Simulation summary

Q: What does DFT (r2SCAN) give for vacancy-mediated migration of Hf in Si2 W1 [I4/mmm] (replacing tungsten, with a tungsten-site vacancy as its partner)?
A: The magnetic moment of Hf at the transition state is 0 Bohr magnetons, the V_rel (saddle point) is 14.0 Å³, the shortest Hf–Si separation in the transition-state geometry is 2.52 Å and the shortest Hf–W separation in the transition-state geometry is 3.17 Å.